Calculated properties

Task: estimate the mBJ result for Ca6Se3Te2S [C2/m, No. 12] (remark: doubtful).
Answer: conduction-band effective mass 0.45 m_0

Task: estimate the PBEsol+D3 result for Sr3Se2Te [P-3m1, No. 164].
Answer: conduction-band effective mass 0.35 m_0

Task: estimate the GAM result for Pt2Te2Cl3F [P1, No. 1].
Answer: conduction-band effective mass 0.58 m_0

Task: estimate the r2SCAN result for Cu2GaAlO4 [P-3m1, No. 164].
Answer: conduction-band effective mass 0.56 m_0

Task: estimate the PBEsol result for double perovskite Ba2MgWO6.
Answer: conduction-band effective mass 1.04 m_0

Task: estimate the PBEsol result for K2CaMg2Te4 [C2/m, No. 12].
Answer: conduction-band effective mass 0.21 m_0

Task: estimate the r2SCAN result for BeMg4Se3Te2 [Imm2].
Answer: conduction-band effective mass 0.24 m_0

Task: estimate the PBEsol result for Cs2TlInCl4 [P2/m, No. 10].
Answer: conduction-band effective mass 0.47 m_0

Q: What does SCAN+rVV10 give for YAuSe2 [R-3m, No. 166]?
A: The conduction-band effective mass is 0.32 m_0.

Q: What does PBEsol give for PbB2ZrO6 [R-3, No. 148] (remark: doubtful)?
A: The conduction-band effective mass is 0.78 m_0.

Task: estimate the MN15-L result for MgSn2S3 [I4/mmm, No. 139].
Answer: conduction-band effective mass 0.39 m_0

Task: estimate the SCAN+rVV10 result for Cs3Rb5Te4 [Pm, No. 6].
Answer: conduction-band effective mass 0.28 m_0